DFT results

crystal	symmetry	theory	remark	energy of mixing from Co2Cu5 and Ni2Cu5 in the Immm structure [meV/atom]
monoclinic Co$_{3}$NiCu$_{10}$	C2	hybrid DFT (HSE06)	doubtful: it includes the strain energy of another functional's geometry	-18.02